Computed values

Q: What does r²SCAN give for Li4Co2Al5 (#63)?
A: The elastic shear modulus is 50 GPa and the E is 115 GPa.

Q: What does r²SCAN+rVV10 give for BaLu4Sn4Se (#59)?
A: The volume per atom is 27.2 Å^3/atom.

Q: What does r²SCAN give for TmTa2Pt15Sn2 (#166)?
A: The formation energy from the elements is -0.68 eV per atom.

Q: What does HSE06 give for Tm2Hf2O7 (#1)?
A: The formation energy from the elements is -3.70 eV per atom.

Task: estimate the r²SCAN result for a neutral Ag-site vacancy in Li4Ag5CuCd4In8Ga2S24 (#81) (Ag-rich conditions).
Answer: formation energy E_f 1.32 eV

Q: What does r²SCAN give for YMoS3 (P-31m)?
A: The calculated Eg is 1.53 eV.

Task: estimate the r²SCAN result for BeGe20Si10N40 (#6).
Answer: volume per atom 11.5 Å^3/atom

Task: estimate the r²SCAN result for Li12Mo5O20(AsO4) (#1).
Answer: formation energy from the elements -2.20 eV per atom

Q: What does r²SCAN+rVV10 give for NbCu3Po4 (P-43m)?
A: The K0 is 36 GPa.

Task: estimate the r²SCAN result for KCuZnTiSe3S (#40).
Answer: formation energy from the elements -1.08 eV per atom

Q: What does HSE06 give for SrLa2WO7 (#63)?
A: The formation energy from the elements is -3.03 eV per atom.

Task: estimate the r²SCAN result for Hf2V3N5 (#12).
Answer: ρ 9.28 g/cc, ΔE vs. competing phases 29 meV per atom and atomization energy per atom 6.63 eV per atom

Q: What does r²SCAN give for HfZrO4 (#12)?
A: The ρ is 6.29 g/cc, the ΔE vs. competing phases is 86 meV per atom and the atomization energy per atom is 7.59 eV per atom.

Task: estimate the r²SCAN result for LiPbB5O10 (#14).
Answer: ρ 4.65 g/cc, ΔE vs. competing phases 80 meV per atom and atomization energy per atom 5.99 eV per atom

Q: What does HSE06 give for TlAgMg3Te5 (#1)?
A: The calculated Eg is 1.57 eV.

Task: estimate the r²SCAN+rVV10 result for Cs2Pt3Ge4 (#139).
Answer: volume per atom 24.0 Å^3/atom

Task: estimate the HSE06 result for Li7NbO6 (#146).
Answer: calculated minimum direct band gap 5.61 eV and bandgap calculated with spin–orbit coupling (SOC) 5.36 eV

Q: What does r²SCAN give for Rb2CdO2 (#139)?
A: The magnetic moment is 0.00 Bohr magnetons per atom.

Q: What does r²SCAN give for LiNb12C9O6 (#162)?
A: The volume per atom is 11.8 Å^3/atom.

Task: estimate the r²SCAN+U result for Ti2TaO6 (C2/m).
Answer: magnetic moment 0.00 Bohr magnetons per atom

Task: estimate the r²SCAN+rVV10 result for BaLu2Te4 (R-3m).
Answer: formation energy from the elements -1.62 eV per atom

Task: estimate the PBEsol result for the (0001) facet of Ti3CuC2 MAX phase.
Answer: surface energy γ 1.60 J m-2

Task: estimate the r²SCAN result for Ba12BiV7O32 (#8).
Answer: formation energy from the elements -2.99 eV per atom

Task: estimate the HSE06 result for Hf2TeS3 (#166).
Answer: calculated Eg 0.46 eV

Q: What does r²SCAN+rVV10 give for the (001) surface of In3O2(OH)4F (P21/m)?
A: The ionisation potential from a semi-local functional is 8.57 eV and the semi-local DFT electron affinity (EA) is 5.54 eV.

Task: estimate the r²SCAN+rVV10 result for the (201) surface of PbCdI4 (Pnma) (remark: perhaps lowered by a distortion).
Answer: surface energy γ 0.21 J m-2

Q: What does HSE06 give for Ba18Y11IrMo6O54 (#2)?
A: The calculated Eg is 1.63 eV.

Task: estimate the r²SCAN+rVV10 result for the (10-12) facet of Mg2SeS (#187).
Answer: surface energy γ 0.84 J m-2

Q: What does r²SCAN+rVV10 give for the (001) facet of CsY2CuSe4 (#63)?
A: The surface energy γ is 0.53 J m-2.

Task: estimate the r²SCAN+rVV10 result for Sc6In5S11 (#164).
Answer: K0 52 GPa

Q: What does r²SCAN give for barite-type SrSO4?
A: The hole effective mass in the heaviest direction is 17.24 mₑ, the VB1–VB2 splitting at the VBM is 0.12 eV, the minimum splitting between the top two valence bands near the VBM is 0.00 eV and the energy separation between the VBM and the opposite-spin valence band edge is 0.00 eV.

Q: What does r²SCAN give for the (100) surface of ScH2Br (P21/c)?
A: The ionization potential (IP) is 6.60 eV.